Na7Al2Sb5 (1 0 0) surface (#11); DFT-r2SCAN (remark: on (100), next to Na and Sb); dissociative adsorption barrier of gas-phase H2 (r2SCAN): 0.63 eV; transition-state (TS) energy for H2 splitting at the r2SCAN level: 0.63 eV; adsorption energy ΔE_ads of H2 dissociated into neighboring fragments, calculated with r2SCAN: 0.47 eV
Cu2RhO5 (1 0 0) surface (#15); DFT-r2SCAN (remark: on (100), nearest to Cu and O); dissociative adsorption barrier of gas-phase H2 (r2SCAN): 0.243 eV; H2 dissociation barrier relative to the adsorbed molecule at the r2SCAN level: 0.33 eV; transition-state (TS) energy for H2 splitting at the r2SCAN level: 0.24 eV
Ni2AlO4 (3 1 0) surface (#227); the study of a molecule's splitting in DFT (r²SCAN, on a path from the gas that only a learned potential relaxed) (remark: on (310)); dissociative adsorption barrier of gas-phase H2 (r2SCAN): 0 eV
SrMg9In3 (1 1 -1) surface (#12); DFT-r2SCAN (remark: on the second side of (11−1), nearest to Mg); dissociative adsorption barrier of gas-phase H2 (r2SCAN): 0.487 eV; transition-state (TS) energy for H2 splitting at the r2SCAN level: 0.49 eV
LaNiSn2 (1 1 0) surface (#63); DFT-r2SCAN (remark: on (110), next to La and Sn); dissociative adsorption barrier of gas-phase H2 (r2SCAN): 0.064 eV; H2 dissociation barrier relative to the adsorbed molecule at the r2SCAN level: 0.21 eV; transition-state (TS) energy for H2 splitting at the r2SCAN level: 0.06 eV; adsorption energy ΔE_ads of H2 dissociated into neighboring fragments, calculated with r2SCAN: -0.14 eV
Ag2HgGeSe4 (0 0 1) surface (#121); DFT-r2SCAN (remark: on (001), next to Ag and Se); dissociative adsorption barrier of gas-phase H2 (r2SCAN): 1.632 eV; adsorption energy ΔE_ads of H2 dissociated into neighboring fragments, calculated with r2SCAN: 1.54 eV; transition-state (TS) energy for H2 splitting at the r2SCAN level: 1.63 eV
Mn6AlGe (1 1 2) surface (#123); DFT-r2SCAN (remark: on (112), nearest to Mn); dissociative adsorption barrier of gas-phase H2 (r2SCAN): 0.08 eV
Sc2GaAs (1 0 0) surface (#63); the study of a molecule's splitting in DFT (r²SCAN, on a path from the gas that only a learned potential relaxed) (remark: on (100)); dissociative adsorption barrier of gas-phase H2 (r2SCAN): 0 eV
Sc2O (I41/amd), (001) surface; DFT-r2SCAN (remark: on (001), with the saddle 0.22 eV below the gas); dissociative adsorption barrier of gas-phase H2 (r2SCAN): 0 eV
Mg2ZrO4 (P4122), (110) surface; DFT-r2SCAN (remark: on (110), next to Mg and O); dissociative adsorption barrier of gas-phase H2 (r2SCAN): 0.473 eV; H2 dissociation barrier relative to the adsorbed molecule at the r2SCAN level: 0.60 eV; transition-state (TS) energy for H2 splitting at the r2SCAN level: 0.47 eV; adsorption energy ΔE_ads of H2 dissociated into neighboring fragments, calculated with r2SCAN: 0.21 eV
LiMgGa4 (0001) surface (#164); DFT-r2SCAN (remark: on (0001), nearest to Ga); dissociative adsorption barrier of gas-phase H2 (r2SCAN): 0.87 eV; H2 dissociation barrier relative to the adsorbed molecule at the r2SCAN level: 0.97 eV; transition-state (TS) energy for H2 splitting at the r2SCAN level: 0.87 eV; adsorption energy ΔE_ads of H2 dissociated into neighboring fragments, calculated with r2SCAN: -0.05 eV
TlY3N2 (P63/mmc), (10-10) surface; the study of a molecule's splitting in DFT (r²SCAN, on a path from the gas that only a learned potential relaxed) (remark: on (10−10)); dissociative adsorption barrier of gas-phase H2 (r2SCAN): 0 eV